Simulation summary

Within SevenNet-l3i5 (machine-learned potential), As substituting for S (site 3 of 3) in Pt5S3Se5Te2 in P3m1 (1 in 9) (remark: doubtful: it includes the strain energy of another functional's geometry) is found to have a substitution energy E_sub of -0.08 eV.
Within HSE, Ge substituting for Sb (site 2 of 4) in In3Ga2PSb4 in R3m (1 in 16) (remark: doubtful: it includes the strain energy of another functional's geometry) is found to have a substitution energy E_sub of 0.82 eV.
Within PET-OMat-S (machine-learned potential), Sn at the In position (next to 1 As and 3 Sb) in ordered In₀.₅Al₀.₅As₀.₅Sb₀.₅ in No. 156 (substituted fraction x = 1/8) is found to have a substitution energy E_sub of 0.33 eV.
Within AM05, S at the F position (site 2 of 3) in Pd₂F₅ in No. 2 (substituted fraction x = 1/20) (remark: doubtful: it includes the strain energy of another functional's geometry) is found to have a substitution energy E_sub of 1.82 eV.
Ir at the Co position (site 2 of 3) in Co₃NiSi₂ in No. 31 (substituted fraction x = 1/12) was studied in GGA-PBEsol, where its substitution energy E_sub equals 0.11 eV.
Within r²SCAN, Re at the In position in cubic InAs in No. 216 (substituted fraction x = 1/16) is found to have a substitution energy E_sub of 3.09 eV.
Zn at the Al position (site 3 of 5) in Mo₂PtAl₉ in No. 146 (substituted fraction x = 1/36) was studied in SOGGA, where its substitution energy E_sub equals 0.49 eV.
Within GGA-PBEsol, In substituting for Sn in Ti3Sn in Pm-3m (1 in 8) is found to have a substitution energy E_sub of 0.62 eV.
Within r2SCAN-L, As at the S position (site 6 of 6) in NbSnS₃Se in No. 156 (substituted fraction x = 1/18) (remark: doubtful: it includes the strain energy of another functional's geometry) is found to have a substitution energy E_sub of 1.39 eV.
Au at the Co position in L12 VCo₃ (substituted fraction x = 1/24) was studied in GGA-PBEsol, where its substitution energy E_sub equals 1.05 eV.
Within r2SCAN+SOC, As at the Sn position (site 1 of 4) in ordered Sn₀.₄Si₀.₆ in No. 8 (substituted fraction x = 1/12) (remark: doubtful: it includes the strain energy of another functional's geometry) is found to have a substitution energy E_sub of 0.49 eV.
Within LDA, Pt substituting for Au (site 2 of 2) in Ca5Au4In in P4/mmm (1 in 16) (remark: doubtful: it includes the strain energy of another functional's geometry) is found to have a substitution energy E_sub of -0.11 eV.
Within r2SCAN+D3(BJ), Sb substituting for Te (site 1 of 4) in ZrSeTe in Cm (1 in 12) is found to have a substitution energy E_sub of 1.64 eV.
Within HSE, In at the Ge position in KGeCl₃ in No. 11 (substituted fraction x = 1/6) is found to have a substitution energy E_sub of 0.10 eV.
Cu substituting for Ag in AgAs2 in P21/c (1 in 8) was studied in r2SCAN+SOC, where its substitution energy E_sub equals 0.04 eV.
Within rVV10, Au substituting for Hg (site 2 of 2) in BeHg3Te4 in Amm2 (1 in 12) (remark: doubtful: it includes the strain energy of another functional's geometry) is found to have a substitution energy E_sub of 0.32 eV.
Pd at the Pt position in Cu3Au-type MnPt₃ (substituted fraction x = 1/24) was studied in r²SCAN (remark: doubtful: it includes the strain energy of another functional's geometry), where its substitution energy E_sub equals 0.20 eV.
Within r2SCAN+D3(BJ)-ATM, Se at the S position (site 1 of 2) in Bi₂S₃O₁₂ in No. 15 (substituted fraction x = 1/6) is found to have a substitution energy E_sub of 3.45 eV.
Within optB86b-vdW, Au at the Pd position (4-fold site) in La₂Pd₃AgP₄ in No. 21 (substituted fraction x = 1/9) (remark: doubtful: it includes the strain energy of another functional's geometry) is found to have a substitution energy E_sub of 0.77 eV.
Within r2SCAN+D4, Cd substituting for Si in Ba3SiO5 in I4/mcm (1 in 4) is found to have a substitution energy E_sub of 10.72 eV.
Within GAM, Be substituting for Si in Mg2SiO4 in Fd-3m (1 in 4) (remark: doubtful: it includes the strain energy of another functional's geometry) is found to have a substitution energy E_sub of 6.93 eV.
Ga at the Ge position in orthorhombic CaGeO₃ perovskite (substituted fraction x = 1/8) was studied in PBEsol+D3(BJ) (remark: doubtful: it includes the strain energy of another functional's geometry), where its substitution energy E_sub equals 1.12 eV.
Vanadium at the Pd position in L12 PdCu₃ (substituted fraction x = 1/8) was studied in r2SCAN+rVV10, where its substitution energy E_sub equals 1.18 eV.
Cr at the Sn position in a sheet of WSnS₄ (substituted fraction x = 1/6) was studied in r²SCAN, where its substitution energy E_sub equals -1.70 eV.
Ga at the B position in CaNi₄B in No. 191 (substituted fraction x = 1/6) was studied in MS-PBEl (remark: doubtful: it includes the strain energy of another functional's geometry), where its substitution energy E_sub equals 0.95 eV.
Within MS1, Mg at the Zn position in ZnIn₇ in No. 225 (substituted fraction x = 1/4) (remark: doubtful: it includes the strain energy of another functional's geometry) is found to have a substitution energy E_sub of -0.86 eV.
In at the Ti position (6-fold site) in TiO in No. 189 (substituted fraction x = 1/18) was studied in r2SCAN+SOC, where its substitution energy E_sub equals 5.37 eV.
Mn at the Ti position in L12 TiPd₃ (substituted fraction x = 1/8) was studied in MS-PBEl (remark: doubtful: it includes the strain energy of another functional's geometry), where its substitution energy E_sub equals 0.83 eV.
Bi at the Sn position in Ag₂CuSnS₄ in No. 82 (substituted fraction x = 1/4) was studied in GGA-PBEsol, where its substitution energy E_sub equals 1.01 eV.
Rb at the Ba position in BaAg₂BiAs in No. 129 (substituted fraction x = 1/8) was studied in GGA-PBEsol (remark: doubtful), where its substitution energy E_sub equals 1.72 eV.
Within GGA-PBEsol, Sc at the Ta position in TaFeAs in No. 62 (substituted fraction x = 1/8) is found to have a substitution energy E_sub of -1.33 eV.
As at the Te position (site 3 of 3) in ordered W₀.₅Mo₀.₅S₁.₂₅Te₀.₇₅ in No. 156 (substituted fraction x = 1/9) was studied in rev-vdW-DF2, where its substitution energy E_sub equals 0.40 eV.